r2SCAN+rVV10 gives LuAcS3 (Cmcm) a volumetric mass density of 6.76 g/cm^3, an E_hull (compound itself excluded from the hull) of 10 meV per atom and a cohesive energy of 6.02 eV/atom.